DFT results

* orthorhombic Ta₂S₅ (Cmmm), at 3 GPa: LAK density of states within about 0.2 eV of the Fermi level 0.422 states/eV per atom
* rhombohedral Mn₂Co₄HgGe (R3̄m): r²SCAN density of states within about 0.2 eV of the Fermi level 0.635 states/eV per atom, spin polarisation near the Fermi level -20.57 %, largest spin moment on one atom 3.296 μB
* WC-type NbN, at 12 GPa: GGA-PBEsol density of states within about 0.2 eV of the Fermi level 0.119 states/eV per atom
* cubic Pt₃Al: GGA-PBEsol density of states within about 0.2 eV of the Fermi level 0.673 states/eV per atom, mean Fermi velocity 3.847 10⁵ m/s
* KYMo2O6 (P4/mmm): GGA-PBEsol density of states within about 0.2 eV of the Fermi level 0.357 states/eV per atom
* tetragonal MoRuN (I4̄m2): AM05 density of states within about 0.2 eV of the Fermi level 0.814 states/eV per atom
* tetragonal TaNiAl₂ (I4/mmm): GGA-PBE density of states within about 0.2 eV of the Fermi level 0.819 states/eV per atom, mean Fermi velocity 2.676 10⁵ m/s
* orthorhombic BePbSeS (Pmm2): r²SCAN density of states within about 0.2 eV of the Fermi level 0.039 states/eV per atom